DFT results

DFT (LDA) predicts that tetragonal (P42/nmc) ZrO2 with Y on 12.5% of the cation sites and compensating vacancies on 3.12% of the O sites, with the dopants clustered on neighbouring sites (stress-free, Zr28Y4O62 cell) has a shortest cell edge in the pseudocubic setting of 5.064 Å, an intermediate pseudocubic lattice constant of 5.066 Å and a longest pseudocubic lattice parameter of 5.092 Å.